[PBEsol] H₄CoO₂Cl₂ (C2/m) (remark: doubtful): computed largest energy gap near the Fermi level = 0.594 eV
[PBE] ordered Ge₀.₂Si₀.₈ (Cm): computed largest energy gap near the Fermi level = 0.664 eV, computed highest occupied to lowest unoccupied eigenvalue gap = 0.664 eV; vs lab value: Ge0.2Si0.8 (alloy, amorphous): optical gap = 1.62 eV (film, hydrogenated (a-Si1-xGex:H), glow discharge)